With r²SCAN+rVV10, we obtain for the reaction Cu(acac)2 → Cu(acac)* + acac* (dissociative adsorption) on unpassivated Pt(111) surface (1.07 nm² surface cell) (remark: crowded by its periodic images; its electronic state is in doubt; the saddle covers only a later part of the step) a transition-state Bader charge of the reacting Cu atom of 0.77 e.